Calculations on Pm-3m VRh3(111) on P-3m1 HfS2(0001) with r2SCAN+rVV10 yield a smallest cross-interface atomic separation of 2.30 Å and an interfacial dipole shift of -0.31 eV. With r2SCAN+rVV10, we obtain for Pa-3 PdSb2(100) on Fm-3m BaS(100) a smallest cross-interface atomic separation of 2.95 Å and an interfacial dipole shift of 2.08 eV.